Computed values

Q: What does ωB97M-V//ωB97X-D3(BJ) give for the gas-phase dissociation Ge(CH2Ph)Cl3⁻ → Ge(CH2Ph)Cl2⁻ + Cl (remark: not checked against measurements)?
A: The ΔE of dissociation at 0 K is 2.26 eV.

Q: What does r²SCAN-D4//ωB97X-D3(BJ) give for the gas-phase ion-pair formation e⁻ + MoCp2Me → MoCpMe⁺ + Cp⁻ + e⁻ (remark: not checked against measurements)?
A: The E_th (thermochemical, 0 K) is 8.35 eV.

Task: estimate the RPBE on rescaled r²SCAN geometries result for the Br–vacancy complex in Rh (Fm-3m, no. 225) (equilibrium vacancies, 1 bar HBr + 1 bar H2, compound formation excluded) (remark: not checked against measurements).
Answer: log₁₀ c_eq (dissolved Br atoms per host atom, T = 100 °C) -52.6, log₁₀ c_eq (dissolved Br atoms per host atom, T = 400 °C) -30.9 and log₁₀ c_eq (dissolved Br atoms per host atom, T = 800 °C) -20.8

Q: What does ωB97M-V//r²SCAN+rVV10 give for the reaction Ni* + BBr3(g) → [1 B in Ni's place, with 1 Br adsorbed]* + NiBr2(g) at a top Ni atom (originally bonded to 5 O) on bare (100) facet of NiO (cell area 1.38 nm²) (remark: not checked against measurements)?
A: The energy of reaction for the conversion is -0.55 eV.

Task: estimate the r²SCAN+rVV10 result for the reaction Mo(CO)6 → MoC6O6(NH2)* (in which the surface's Si-N bond parts, with what it took from the surface in brackets) at a full inhibitor layer of methanesulfonic acid (bound by MeSO3H + NH2* → CH3SO3* + NH3; 3.4 per nm²) on amorphous Si3N4 with 4.3 NH2 and 4.3 NH per nm² (1.16 nm² cell) (remark: not checked against measurements; an unconfirmed saddle; its edge-sharing tetrahedra may be unusually reactive; one patch of a glass that a learned potential made; the slab has a lower form).
Answer: E_TS relative to the separated reactants 1.71 eV, reaction barrier from the adsorbed state 2.38 eV and inhibitor-induced shift in transition-state energy (inhibited minus uninhibited surface, each at its best site) 0.71 eV

Q: What does optB88-vdW//rev-vdW-DF2 give for AlH2 on Al/Co-terminated CoAl(110) (remark: the same calculation in rev-vdW-DF2 missed its lab check)?
A: The E_f relative to Al(s) and H2(g) is -1.70 eV.

Q: What does GGA-PBEsol give for an interstitial B atom at the 3C-SiC(111)/tetragonal MoSi2(110) coincidence interface with Si termination on the SiC side (area per solute 0.71 nm², supercell with 4:9 surface cells, rotation angle 0.1°, in-plane strains in SiC of -2% and -2.3%) (remark: not checked against measurements; an idealized interface, with no sites tried inside the SiC)?
A: The minimum segregation energy over all sites, referenced to an interstitial site in bulk MoSi2 (negative = attractive) is -1.68 eV.

Task: estimate the r²SCAN with semicore states result for a Ga atom (bonded to 6 O at 1.92 to 2.07 Å) in amorphous indium gallium zinc oxide with an atomic ratio of In:Ga:Zn = 1:4:1 (undefected host, quenched structure no. 1) (remark: such values missed their lab check; a learned potential made the glass).
Answer: ⁷¹Ga quadrupole coupling constant (C_Q) -9.4 MHz

Q: What does DFT-LDA give for gadolinium-doped Hf0.5Zr0.5O2 in the polar Pca2_1 phase, Gd on 6.25% of cation sites with compensating V_O on 1.56% of O sites ((001) film, ε_xx = ε_yy = +3%, single SQS cell (Hf15Zr15Gd2O63)) (remark: not checked against measurements)?
A: The cell length a is 5.369 angstrom, the b-axis lattice parameter is 5.166 angstrom and the c-axis lattice constant is 4.949 angstrom.

Q: What does HSE06 (partly with r²SCAN force constants) + T-matrix and Boltzmann transport give for the O_{i} defect in AlN (neutral defect, directionally averaged) (remark: the same calculation in r2SCAN missed its lab check)?
A: The phononic thermal conductivity at 300 K with 1 × 10¹⁷ defects per cubic centimeter is 340 W m⁻¹ K⁻¹, the lattice component of the thermal conductivity at 300 K with 1 × 10¹⁸ defects per cm³ is 335 W m⁻¹ K⁻¹, the k_L (300 K, defect conc. 1e19 cm⁻³) is 302 W m⁻¹ K⁻¹, the lattice thermal conductivity κ_L (300 K, 1e20 defects/cm³) is 188 W m⁻¹ K⁻¹ and the lattice part of the thermal conductivity at 300 K with 1 × 10²¹ defects per cm³ is 73.5 W m⁻¹ K⁻¹.

Q: What does rev-vdW-DF2 give for the band of the Zr-O stretch of O bonded to Hf and Zr (mixed with the skeletal bend at Hf bonded to five O; skeletal bend at Zr bonded to three Cl and two O; one mode per cell) at the reacting site after the step Hf-O-H* + ZrCl4 → Hf-O-ZrCl3* + HCl (earlier: HfCl4 binds at O-H and loses Cl as HCl, then H2O replaces the grafted group's Cl with OH, releasing HCl (three times)) on α-cristobalite SiO2(101) with 4.9 single silanols per nm² (1.6 nm² cell) (remark: such values missed their lab check in r2SCAN+rVV10; the product may have lower forms; less sure, as it couples to atoms that were held)?
A: The harmonic wavenumber is 606 1/cm.

Q: What does GGA-PBEsol give for LaRu2As2 (I4/mmm, no. 139) (structure optimized with r2SCAN)?
A: The specific Sharvin conductance, (001) plane is 0.685 ×10¹⁵ S/m², the specific Sharvin conductance, (100) plane is 0.382 ×10¹⁵ S/m², the specific Sharvin conductance, (110) plane is 0.365 ×10¹⁵ S/m², the specific Sharvin conductance, (101) plane is 0.445 ×10¹⁵ S/m² and the specific Sharvin conductance, (111) plane is 0.409 ×10¹⁵ S/m².

Q: What does r²SCAN ΔSCF give for an O atom (of a hydroxyl; neighbours In at 2.16 Å (which has 6 O), In at 2.30 Å (6 O); H at 0.984 Å; 0.98 Å from the defect) at interstitial H (charge -1; as a hydroxyl; nearest metals Zn at 2.2 Å, In at 2.6 Å, Zn at 2.9 Å, In at 3.1 Å and In at 3.1 Å) in amorphous In-Zn oxide (In:Zn = 2:1) (remark: a learned potential made the glass; the structure isn't a minimum in HSE06; it may ionize in a larger cell; metals trap two of the electrons, and in HSE06 such forms are almost never as stable as charge +1; includes a lasting rearrangement of the glass; without the cell's charged background, about 0.2 eV higher per unit of positive charge)?
A: The O 1s chemical shift in binding energy, referenced to the average of all O sites in the defect-free film is 1.18 eV.

Q: What does r²SCAN+rVV10 on r²SCAN geometries give for the recoil ejection of F from the surface of initially clean W(110) with 1.2 F atoms added per nm² (F recoil perpendicular to and away from the surface, outermost site, 2 F–W surface bonds, cell area 0.85 nm², 0 K) (remark: the same calculation in r2SCAN missed its lab check on differences between elements' cohesive energies)?
A: The ΔE for removal of neutral F to infinity (all atoms frozen) is 5.18 eV.

Task: estimate the rev-vdW-DF2 result for rock-salt VC (Fm-3m, no. 225) (remark: not checked against measurements).
Answer: E_form -0.52 eV/atom
Experimentally, it has a formation enthalpy of -101 kJ/mol (298 K).

Q: What does ωB97X-D3(BJ) give for gaseous SiBr3I (name: tribromoiodosilane)?
A: The central atom–ligand distance d(Si–Br) is 2.185 angstrom, the Si–I distance is 2.389 angstrom, the θ(Br–Si–Br) is 109 deg and the Br–Si–I angle is 110 deg.

Task: estimate the transition-state theory on rev-vdW-DF2//r²SCAN+rVV10 result for the reaction O-H* + MoO2(acac)2 → O-MoO(OH)(acac)2* (MoO2(acac)2 = bis(acetylacetonato)dioxomolybdenum) on amorphous TiO2 with 4.1 OH per nm² (1.46 nm² cell, gas at 10 Pa) (remark: this method missed its lab check on sticking probabilities; a higher saddle may lie on the way; a lower path may exist; a lower, reacted state exists; one patch of a glass that a learned potential made; the product can fall back, so it assumes a further step that takes 1 s; with estimated vibrations).
Answer: base-10 logarithm of the per-site net rate in s⁻¹ at 150 °C, assuming no competing reactions -7.9, base-10 logarithm of the per-site net rate in s⁻¹ at 250 °C, assuming no competing reactions -9.3, base-10 logarithm of the per-site net rate in s⁻¹ at 350 °C, assuming no competing reactions -10.7 and base-10 logarithm of the per-site net rate in s⁻¹ at 450 °C, assuming no competing reactions -11.6

Q: What does HSE give for nitrogen substituting for oxygen in amorphous indium gallium zinc oxide (In:Ga:Zn = 2:1:2) (O site coordinated by one Zn (1.88 Å), one Ga (2.07 Å) and two In (2.16, 2.34 Å) in the pristine host, Fermi level at CBM, relative to ½N2 and ½O2) (remark: a learned potential made the glass; not checked against measurements, and a related check on crystals missed; a single hole may be bound too weakly; one site in one model)?
A: The E^f (q = 0) is 4.74 eV.

Task: estimate the a mean-field microkinetic model on r²SCAN+rVV10//rev-vdW-DF2 (worse than guessing on published processes) result for thermal ALD of CoSi2 on Si-terminated CoSi2(111) from Co(iPr-amd)2, then SiH4, then H2 (doses: 10 Pa for 2 s then 100 Pa for 10 s then 100 Pa for 10 s, with 5 s purges, iPr-amd: N,N'-diisopropylacetamidinate) (remark: this model missed its lab check; growth from the precursor alone may be false; the precursor already loosens a ligand as it lands; the model has no sink for the precursor's carbon, so any that stays limits growth; the precursor may be bound too weakly, as this method favours another spin; saturation is unsure, as dense layers rebuild the surface).
Answer: lower limit of the ALD temperature window (scanned from 50 to 400 °C) 350 °C

Q: What does LAK ΔSCF on r²SCAN geometries give for a random atom in reduced-density amorphous InGaZnO4 (ρ = 5.24 g cm⁻³) (undefected) (remark: not checked against measurements; a learned potential made the glass)?
A: The Ga 2p BE shift vs. the defect-free film's Ga mean (average of 16 sites) is -0.04 eV, the Ga 2p BE shift vs. the defect-free film's Ga mean (lowest of 16 sites) is -0.53 eV, the ΔBE(Ga 2p) relative to the Ga mean in the defect-free film (max of 16 sites) is 0.45 eV, the 1σ width of the Ga 2p core-level shift (CLS) distribution for 16 sites is 0.25 eV, the mean Ga 2p core-level binding-energy shift over the 13 sites bonded to 4 O (relative to the Ga mean in the defect-free film) is -0.02 eV and the mean Ga 2p core-level binding-energy shift over the 3 sites bonded to 5 O (relative to the Ga mean in the defect-free film) is -0.14 eV.

Task: estimate the transition-state theory on r²SCAN+rVV10 (no better than guessing on published processes) result for the initial uptake of dichlorobis(cyclopentadienyl)hafnium after the inhibitor bis(dimethylamino)dimethylsilane (100 Pa; a full layer wherever it stays) on bare W(110) surface versus an amorphous Si3N4 surface with 4.3 NH2 per nm² and 4.3 NH per nm² (at 10 Pa precursor) (remark: this method missed its lab check on sticking probabilities; first steps on ideal surfaces, not a film's selectivity; one patch of a glass that a learned potential made; the reference surface relaxed to a lower form; the slab has a lower form; this approach missed its lab check on selectivity; uptake on W(110) may be too high).
Answer: log10(R_W(110)/R_Si3N4) for uptake at 150 °C -8.1, log10(R_W(110)/R_Si3N4) for uptake at 250 °C -7.1 and log10(R_W(110)/R_Si3N4) for uptake at 350 °C -6.1

Q: What does r²SCAN give for the Ru_{i} defect in 4H-SiC (P63mc, no. 186) (minimum-energy geometry along the jump path) (remark: a rival form or path lies close; not checked against measurements)?
A: The relaxation volume for q = +2, E_F at the VBM is 11.9 Å3 and the relaxation volume in charge state +2 with the Fermi level at the conduction band minimum is 12.6 Å3.

Task: estimate the r²SCAN+rVV10 result for a Si atom (bonded to N and 3 C) of intact adsorbed SiMe3(NMe2) on bare Co(0001) surface (1.19 nm⁻² coverage).
Answer: r(Si-N) 1.81 angstrom, shortest Si–C bond length 1.86 angstrom, length of the longest silicon–carbon bond 1.88 angstrom and z − z(top heavy atom of the adsorbate-free surface) 3.6 angstrom

Q: What does r²SCAN+rVV10 give for one Ru atom on free-standing monolayer 1H-MoS2 with two neighbouring S vacancies in the upper face (where it lands from below)?
A: The net Bader charge of Ru is 0.48 e, the atomic moment of ruthenium by Hirshfeld analysis is 1.62 μB, the total spin magnetic moment is 2 μB, the shortest Ru–S interatomic distance is 2.24 angstrom and the shortest Ru–Mo interatomic distance is 2.82 angstrom.

Q: What does r²SCAN give for monoclinic (P21/c) HfO2 with La on 6.25% of the cation sites and Ta on 6.25% of the cation sites (clamped to the polar phase's (001) plane at 0% biaxial strain, in its own lowest orientation, one quasi-random Hf28La2Ta2O64 cell) (remark: not checked against measurements)?
A: The shortest axis of the pseudocubic unit cell is 5.070 angstrom, the middle pseudocubic lattice parameter is 5.274 angstrom and the longest pseudocubic lattice parameter is 5.304 angstrom.

Task: estimate the ωB97M(2)//PBE0-D3(BJ) result for the gas-phase reaction SnCl3(NEtMe) → SnHCl3 + MeN=CHMe (remark: not checked against measurements).
Answer: reaction enthalpy at 298 K 85.6 kJ mol⁻¹

Q: What does ωB97M-V/C-PCM//B3LYP-D4 give for the bond-cleaving attack of water, assisted by F⁻, on the Si–N bond of the Si3N4 cluster model Si(NH2)2F-NHSiH3 in the aqueous phase (extra explicit waters: 3, etchant: 1 M, mechanism: associative) (remark: this method missed its lab check)?
A: The Gibbs energy of the third reaction intermediate (adduct) minus the summed Gibbs energies of the individual reactants at 25 °C is 48.5 kJ mol⁻¹, the free energy of the Si–N bond-breaking transition state TS4 relative to the isolated reactants at 25 °C is 51.2 kJ mol⁻¹ and the relative Gibbs energy of the post-reaction complex (25 °C, separated reactants as zero) is -35.1 kJ mol⁻¹.

Task: estimate the PW6B95-D3(BJ)//ωB97X-D3(BJ) result for the metathesis reaction RuOF4 + BH3 → RuH(O)F3 + BH2F in the gas phase (remark: not checked against measurements; a species has a lower, rearranged form).
Answer: enthalpy of reaction at 298 K -188.1 kJ mol⁻¹

Task: estimate the rev-vdW-DF2 result for N adsorbed on free-standing single-layer 2H-MoSe2 (remark: the same atoms are lower as another defect; not checked against measurements).
Answer: binding energy of the free neutral atom to the sheet (positive if bound) 0.98 eV

Task: estimate the r²SCAN on r²SCAN+rVV10 geometries result for a Si atom (bonded to N and 3 C; one of 2 alike) of intact adsorbed SiMe3(NHSiMe3) on clean m-HfO2(-111) (0.76 nm⁻² coverage) (remark: at best metastable, as a reacted form is lower).
Answer: Q_Bader of Si (ground state) 2.85 e, final-state Bader charge of Si, including the core-hole charge 2.02 e and increase in the adsorbate's Bader electron population with the core hole (an overestimate of the charge transfer) 0.12

Q: What does r²SCAN+rVV10 give for polar orthorhombic (Pca21) Hf0.5Zr0.5O2 with Mg on 6.25% of the cation sites and compensating vacancies on 3.12% of the O sites ((001) film at 0% biaxial strain, one quasi-random Hf15Zr15Mg2O62 cell) (remark: not checked against measurements)?
A: The theoretical energy band gap (counting any defect levels) is 4.26 eV.

Task: estimate the vdW-DF2 result for atomic chlorine on the bare Ta(110) surface (adsorbate density 0.81 nm^-2) (remark: the same calculation in r2SCAN+rVV10 missed its lab check).
Answer: electronic adsorption energy ΔE_ads, exothermic negative -4.22 eV and E_ads (vs. ½ Cl2) -3.08 eV